First-principles data

Within GGA-PBEsol, ZnMg4S5 (R3m) is found to have a static dielectric constant ε_0 of 7.2.

YScO3 (R-3) was studied in GGA-PBEsol, where its static dielectric constant ε_0 equals 16.0. When YScO3 (amorphous) is measured, the static permittivity is 17 (film).

Within N12, Mg4SSe2Te (Aem2) is found to have a static dielectric constant ε_0 of 7.6.

titania (P6_3/mmc) was studied in GGA-PBEsol, where its static dielectric constant ε_0 equals 7.0. Measurements on TiO2 (rutile, P42/mnm) find a static permittivity of 173 (single crystal, along the principal crystal axis).